r²SCAN gives cubic YbRbBr3 (#221) a K_0 of 26 GPa. CAM-B3LYP predicts that monoclinic Mg2GeO4 (#12) has a calculated band gap E_g of 8.11 eV. Experimentally, Mg2GeO4 (spinel, Fd-3m) has an optical gap of 5.1 eV (film, spectroscopic ellipsometry). GGA-PBEsol predicts that monoclinic Mn4V3Ti (#12) has a net magnetization of 0.05 Bohr magnetons per atom. SevenNet-l3i5 (machine-learned potential) predicts that trigonal ZnCo3Mn5Ta3 (#156) (remark: without LO-TO splitting) has a highest Γ-point phonon frequency of 325 cm⁻¹. WC predicts that rhombohedral SbGa4NAs4 (#160) has a DOS within ~0.2 eV of E_F of 0.028 states/eV per atom. GGA-PBEsol predicts that cubic Rb3SF (#221) has a ΔE_f of -1.62 eV/atom. PET-OMat-S (machine-learned potential) predicts that Ca2CoO3 (Immm) has a K_0 of 115 GPa. GGA-PBEsol predicts that trigonal U2PN2 (#164) has a mean atomic volume of 15.5 A^3/atom. PBEsol+D3(BJ) gives Ba2AuN (Cmcm) (remark: doubtful: it includes the strain energy of another functional's geometry) a ΔE_f of -0.56 eV/atom. BLYP predicts that CdCoOS (P4/nmm) has a net magnetization of 0.61 Bohr magnetons per atom. r²SCAN gives rhombohedral GaZnAsS (#160) a mean atomic volume of 21.3 A^3/atom. GGA-PBEsol gives LuCuO2 (R-3m) a mean atomic volume of 14.3 A^3/atom. MS-B86bl predicts that tetragonal Cu2AgAsSe4 (#111) (remark: doubtful: it relaxed to a cell whose proportions differ from the given one's by over 8%) has a reflectivity R(λ = 589 nm) of 39.48 %, a refractive index at 589 nm of 2.604, a 589 nm extinction coefficient of 2.055, a refractive index at 193 nm of 2.007 and a 193 nm extinction coefficient of 1.977. AM05 predicts that cubic VLuF6 (#225) has a degree of spin polarisation around E_F of 100 % and a largest local magnetic moment (spin contribution) of 1.856 μ_B. GGA-PBEsol predicts that orthorhombic Ag2SiO3 (#19) (uniaxial ε_[010] = +1.6%, ε_⊥ = 0) has a calculated minimum direct band gap of 0.631 eV. r²SCAN gives Li3La3Pd2PtSi3 (Imm2) a conduction-band effective mass of 0.28 m_e.